Rh2CuSb in Fm-3m, cubic | r²SCAN | imaginary part of the dielectric constant due to interband transitions at 3 eV 11 | imaginary part of the dielectric constant due to interband transitions at 5 eV 8.1
Rb2Hg2IrO6 in P-1, triclinic | r²SCAN | number of 2p electrons per oxygen atom in filled states 5.0 | DOS-weighted average of E − E_VBM over occupied O 2p states -2.78 eV
BaMg9Ag2 in I41/amd, tetragonal | r²SCAN | absorption cross section per unit volume of a small sphere in water from 400 to 700 nm 14 μm²/μm³ | absorption cross section per unit volume of a small sphere in water from 700 to 1350 nm 3.4 μm²/μm³
Ba(NH3)2Br2 in R-3m, rhombohedral | r²SCAN+rVV10 | mh* (ab plane) 3.2 mₑ | mh* (∥ c) 0.83 mₑ
NaAgCu2Cl4 in I-42m, tetragonal | r²SCAN | Cu–Cl nearest-neighbor distance 2.33 Å | Ag–Cl nearest-neighbor distance 2.59 Å | Na–Cl nearest-neighbor distance 2.65 Å
V3O6(AsO4) in P-4m2, tetragonal | r²SCAN+rVV10 | average volume of vanadium atoms by Bader partitioning 6.9 Å³ | average volume of arsenic atoms by Bader partitioning 7.5 Å³ | average volume of oxygen atoms by Bader partitioning 14.4 Å³
Ca2Pd4Ga3Ge in P-4m2, tetragonal | r²SCAN | absorption cross section per unit volume of a small sphere in water from 400 to 700 nm 32 μm²/μm³ | absorption cross section per unit volume of a small sphere in water from 700 to 1350 nm 3.5 μm²/μm³
Li2CaMoCl8 in P-1, triclinic | r²SCAN+U+rVV10 | Li–Cl nearest-neighbor distance 2.32 Å | Mo–Cl nearest-neighbor distance 2.36 Å | Ca–Cl nearest-neighbor distance 2.67 Å